Na3Mn6Ga2As6Te2 (P-3m1), (10-10) face; r2SCAN; γ_surf: 0.57 J m⁻²
Tl2Pd5Se6 (P42/mnm); r2SCAN; volume: 24.9 Å^3/atom
TlBi2AuTe4 (R-3m); r2SCAN+rVV10; net spin moment: 0.00 μB/atom
SrMnO2 (R-3m); r2SCAN+U; largest atomic magnetic moment: 4.35 μB; magnetic polarization J: 0.00 T; energy advantage of parallel spin alignment over the best alternative arrangement: -2.3 meV per magnetic atom
NbGe (Pnma), spin-orbit: if heavy; isotropic Eliashberg theory in r2SCAN; isotropic Migdal–Eliashberg critical temperature: 11.9 K
Ba2SnWO6 (R-3); HSE06; p-type Fermi surface complexity factor calculated with the HSE06 hybrid functional: 3.6; hole mass mh along the lowest-mass direction with the HSE06 hybrid functional: 0.37 m0; HSE06-calculated hole mass mh along the highest-mass direction: 0.38 m0; minimum vertical separation between the two highest valence bands near the VBM (HSE06): 2.60 eV; assured hole Fermi surface complexity factor (HSE06): 1.3; assured HSE06 hole DOS effective mass: 0.44 m0
rutile niobium dioxide, (210) face; r2SCAN+rVV10; γ_surf: 1.50 J m⁻²
CsRb2TlRe4Te8Se2 (R3); r2SCAN+rVV10; theoretical VBM–CBM gap: 1.08 eV
CaCoO3 (Pnma), (120) face; r2SCAN; γ_surf: 0.96 J m⁻²
RhSn3F3 (R-3c); r2SCAN+rVV10; theoretical lowest direct bandgap: 0.47 eV
Y2(CN2)3 (C2/m); HSE06; κph(300 K) along a from HSE06 Boltzmann transport calculations: 6.29 W/(m·K); HSE06-BTE κl ∥ b at 300 K: 7.15 W/(m·K); HSE06 lattice thermal conductivity κ_lat in the c direction at 300 K from the phonon Boltzmann equation: 12.25 W/(m·K); cutoff MFP giving half of the total lattice thermal conductivity at 300 K by the BTE with the HSE06 hybrid functional: 32.4 nm; average lattice thermal conductivity without isotope scattering at 300 K from the Boltzmann transport equation using HSE06: 8.63 W/(m·K); 4-phonon scattering normalised by total scattering for heat-transporting modes at 300 K (phonon Boltzmann equation, HSE06 hybrid DFT): 11.1 %
Li6Pd2H7 (Fm-3m); PBEsol; volume: 8.2 Å^3/atom